Computed values

## GeBi$_2$Se$_2$Te$_2$ [R3m, No. 160], two-dimensional crystal, 1L nanosheet
rev-vdW-DF2 results
cleaving energy: 0.41 J m-2

## RuFe, slab model of the (110) surface, thickness ≈ 8 Å
LDA results
near-Fermi-level density of states (DOS, window half-width ≈ 0.2 eV): 1.481 states/eV per atom
near-E$_F$ spin polarization: -20.13 %
highest spin moment of any atom: 2.700 Bohr magnetons

## InAl2PAs2 [Cm], (010) surface, 4.1 Å film
PBEsol results
E$_{surf}$: 0.63 J m-2

## Ti$_4$Si$_3$Ge [Fmmm, No. 69]
AM05 results
near-Fermi-level density of states (DOS, window half-width ≈ 0.4 eV): 0.651 states/eV per atom